Simulation summary

Task: estimate the r²SCAN result for Y4N3 [R-3m].
Answer: density 5.44 g/cm³, energy above competing phases 20 meV/atom, cohesive energy 6.07 eV/atom and states at Fermi level 0.22 per eV per atom

Q: What does r2SCAN+rVV10 give for CdZnAs4 [P41]?
A: The density is 5.30 g/cm³, the energy above competing phases is 25 meV/atom and the cohesive energy is 2.68 eV/atom.

Q: What does r2SCAN+rVV10 give for KBa2InTe3 [R3m]?
A: The density is 4.60 g/cm³, the energy above competing phases is 113 meV/atom and the cohesive energy is 3.67 eV/atom.

Task: estimate the r²SCAN result for VBi2LiO6 [R3].
Answer: density 7.63 g/cm³, energy above competing phases 78 meV/atom and cohesive energy 4.67 eV/atom